PBEsol+D3(BJ) predicts that Sr5La in P4/mmm has a density of states within about 0.2 eV of the Fermi level of 1.295 states/eV per atom.
DFT-PBEsol predicts that Ca5Cd4Sn in P4/mmm has a density of states within about 0.2 eV of the Fermi level of 0.625 states/eV per atom.
DFT (LDA) predicts that HgSe2 in Fm-3m has a density of states within about 0.2 eV of the Fermi level of 0.849 states/eV per atom and a mean Fermi velocity of 6.069 10⁵ m/s.
MS0 predicts that ZrCrIr6 in P4/mmm has a density of states within about 0.2 eV of the Fermi level of 0.701 states/eV per atom, a spin polarisation near the Fermi level of 15.81 % and a largest spin moment on one atom of 1.916 μB.